First-principles data

With GGA-PBEsol, we obtain for the (110) surface of TaRh5Ga4 (space group P4/mmm) (6.2 Å film) a work function of 4.7 eV.
Calculations on a neutral palladium vacancy (next to 2 Cu, 7 Pd and 3 Sn) in Pd4CuSn (space group C2/m) (pure-element reservoirs, 36-atom supercell) with SOGGA (remark: doubtful: it includes the strain energy of another functional's geometry) yield a formation energy of 1.4 eV.
Calculations on HfRuFeGa (space group F-43m) with r²SCAN yield a volume of 14 Å³/atom.
With HSE06, we obtain for a (110)-oriented surface of HfV2P (space group Cmcm) (film thickness 12.6 Å) (remark: doubtful: it includes the strain energy of another functional's geometry) a surface energy of 2.8 J/m2.
With r2SCAN+D3(BJ)-ATM, we obtain for a (110)-oriented surface of K2VBr6 (space group C2/m) (film thickness 11.7 Å) a surface energy of 0.1 J/m2.
Calculations on Hf6Fe5Co (space group Immm) with WC yield a density of states within about 0.4 eV of the Fermi level of 0.601 states/eV per atom, a spin polarisation near the Fermi level of 25.97 % and a largest spin moment on one atom of 0.634 μB.
With r2SCAN+D3(BJ), we obtain for a neutral copper interstitial in Cd2Zn5S6Te (space group R3m) (pure-element reservoirs, 42-atom supercell) a formation energy of 2.6 eV.
Calculations on a gallium dopant on a zinc site (site 2 of 3) in Ba2Zn4In3Sn (space group C222) (1 out of 12) with r²SCAN yield a substitution energy of -0.3 eV.
Calculations on a rhodium dopant on a titanium site in C54-titanium disilicide (Rh doping level: 25%) with AM05 yield a density of states within about 0.4 eV of the Fermi level of 0.395 states/eV per atom.
With r²SCAN, we obtain for a tin dopant on an iron site in cubic BaFeO3 (space group Pm-3m) (1 out of 8) a lattice constant a of 3.968 Å, a mean distance from the doped site to its 6 nearest neighbours of 2.066 Å and a change in volume per atom of 2.281 %.
With MVS, we obtain for the (11-20) surface of Ta2Mo2CN (space group P-3m1) (9.3 Å film) a work function of 3.8 eV.
Calculations on FrLiPo (space group P4/nmm) with PET-MAD-S 1.6 (machine-learned potential) yield a volume of 39 Å³/atom.
Calculations on C substituting for N (next to 2 Ga and 2 In) in In2Ga2AlN5 (space group Cm) (1 in 25) with HSE06 yield a calculated widest gap near the Fermi level of 1.333 eV, a calculated gap between filled and empty levels of 1.333 eV, a net spin moment of the cell of 1 μB and a largest spin moment on one atom of 0.415 μB.
With HSE06, we obtain for a (100)-oriented surface of Ca2CdSb2 (space group Cmc2_1) (film thickness 9.2 Å) an ionization potential of 4.3 eV.
With r²SCAN, we obtain for an iron dopant on a nickel site in Ir2CoNi (space group I4/mmm) (1 out of 8) a lattice constant a of 3.792 Å, a lattice constant c of 7.117 Å, a mean distance from the doped site to its 12 nearest neighbours of 2.645 Å and a change in volume per atom of 0.288 %.
With r²SCAN, we obtain for MgRh3In2 (space group P-3m1) a density of states within about 0.2 eV of the Fermi level of 0.239 states/eV per atom.
Calculations on Ta2W3C5 (space group P-6m2) with r²SCAN yield a lattice constant a of 2.959 Å and a lattice constant c of 14.26 Å.
Calculations on a neutral selenium-on-mercury antisite (next to 4 Te) in Hg2ZnSeTe2 (space group P3m1) (periodic cell with 24 atoms) with optB88-vdW yield a net spin moment of the cell of 2.004 μB and a largest spin moment on one atom of 0.470 μB.
Calculations on BaSrCu2Si2 (space group P-3m1) with PET-OMAD-S (machine-learned potential) yield an elastic constant C44 of 26.20 GPa, a Poisson's ratio (Hill average) of 0.323, a longitudinal speed of sound in a polycrystal of 4.158 km/s, a transverse speed of sound in a polycrystal of 2.126 km/s and an elastic Debye temperature of 248.8 K.
With GGA-PBEsol, we obtain for TiVSi4 (space group C2/m) a density of states within about 0.4 eV of the Fermi level of 0.474 states/eV per atom, a shear modulus (Hill average) of 103.8 GPa, a Young's modulus (Hill average) of 253.3 GPa, a Poisson's ratio (Hill average) of 0.220, a longitudinal speed of sound in a polycrystal of 8.114 km/s and a transverse speed of sound in a polycrystal of 4.864 km/s.
Calculations on a (110)-oriented surface of Pt3Zn2 (space group P4/mmm) (film thickness 7.9 Å) with HSE06 yield a work function of 4.9 eV.
With r²SCAN, we obtain for Sc3VRu4 (space group R-3m) a density of states within about 0.4 eV of the Fermi level of 0.587 states/eV per atom.
With r²SCAN, we obtain for In6GaAs2Sb5 (space group R3m) a lattice constant a of 4.513 Å and a lattice constant c of 77.34 Å.
Calculations on a neutral scandium-on-nickel antisite in MgScNi4 (space group F-43m) (pure-element reservoirs, 24-atom supercell) with SevenNet-0 (machine-learned potential) yield a formation energy of 0.7 eV.
Calculations on the (101) surface of Ni3CuAl2 (space group P4/mmm) (8.2 Å film) with r²SCAN yield a density of states within about 0.2 eV of the Fermi level of 0.532 states/eV per atom.
Calculations on Al2S2Te (space group I4_1md) with B1WC yield a calculated band gap of 3.6 eV.
Calculations on Co5Cu2Al7 (space group P4/mmm) with SevenNet-l3i5 (machine-learned potential) yield a formation energy of -0.5 eV/atom.
With r2SCAN+D3(BJ), we obtain for MoReS4 (space group Cm) a formation energy of -0.8 eV/atom.
With HSE06, we obtain for a neutral antimony-on-gallium antisite (next to 4 P) in Ga8P5Sb3 (space group R3) (periodic cell with 32 atoms) a calculated widest gap near the Fermi level of 0.439 eV and a calculated gap between filled and empty levels of 0.439 eV.
Calculations on RuPt8 (space group I4/mmm) with GGA-PBEsol yield a formation energy of 0.0 eV/atom.
With HISS, we obtain for a lead dopant on a titanium site (site 3 of 3) in Zr2Ti5N7 (space group R-3m) (Pb doping level: 20%) a density of states within about 0.4 eV of the Fermi level of 0.179 states/eV per atom.
With PBE0-1/3, we obtain for Pt substituting for Mo (site 1 of 2) in α-NiMoO4 (space group C2/m) (1 in 4) a net spin moment of the cell of 8 μB and a largest spin moment on one atom of 1.747 μB.